First-principles data

crystal, system, theory, result
"reactant-side complex (gas-phase protolysis, Hf(OH)F3 + H2O → Hf(OH)2F2 + HF)", 2S+1 = 1, ωB97X-D3(BJ), scissile Hf–F bond distance 1.94 Å; MBO(Hf–F) for the bond broken during the reaction 0.88; scissile H–O bond distance 0.97 Å; MBO(H–O) for the bond broken during the reaction 0.96; d(Hf–O) for the bond formed by the reaction 2.38 Å; Mayer bond order of the Hf–O bond formed in the reaction 0.29
gas-phase TS for protolytic formation of HfF2I2 from HfF3I and HI with release of HF, reaction path with 2S+1 = 1, ωB97X-D3(BJ), breaking hafnium–fluorine bond distance 2.07 Å; MBO(Hf–F) for the breaking bond 0.60; breaking hydrogen–iodine bond distance 1.79 Å; MBO(H–I) for the breaking bond 0.63; forming Hf–I bond length 2.98 Å; MBO(Hf···I) for the bond being formed 0.51
product complex for the gas-phase ligand-exchange reaction Hf(CH3)F3 + Al(CH3)3 → Hf(CH3)2F2 + Al(CH3)2F, 2S+1 = 1, ωB97X-D3(BJ), scissile Hf–F bond distance 2.15 Å; MBO(Hf–F) for the bond broken during the reaction 0.42; scissile Al–C bond distance 4.41 Å; MBO(Al–C) for the bond broken during the reaction 0.00; d(Hf–C) for the bond formed by the reaction 2.20 Å; Mayer bond order of the Hf–C bond formed in the reaction 1.07
pre-reaction complex of the gas-phase ligand exchange HfH3F + BH3 → HfH4 + BH2F, 2S+1 = 1, ωB97X-D3(BJ), scissile Hf–F bond distance 1.90 Å; MBO(Hf–F) for the bond broken during the reaction 1.04; scissile B–H bond distance 1.26 Å; MBO(B–H) for the bond broken during the reaction 0.68; d(Hf–H) for the bond formed by the reaction 2.12 Å; Mayer bond order of the Hf–H bond formed in the reaction 0.29